Calculated properties

orthorhombic VTcN4H4 (Pmma)
functional: r2SCAN+rVV10
bulk modulus: 84 GPa

hexagonal CuAl6Ge2 (P-62m)
functional: r²SCAN
mean ε2 of the transitions between bands from 800 to 2500 nm: 75.5
mean absorption of a small sphere in water from 700 to 1350 nm: 2.3 μm² per μm³
mean absorption of a small sphere in water from 400 to 700 nm: 6.3 μm² per μm³

hexagonal gallium(III) nitride (P63cm)
functional: HSE06, on the structure from r2SCAN
electronic permittivity in HSE06: 4.06
lab value: GaN (wurtzite, P63mc): electronic permittivity = 5.35 (high-frequency)

monoclinic lithium vanadium disulfide (C2/m)
functional: r²SCAN
density: 3.21 g/cm³
cohesive energy: 4.41 eV/atom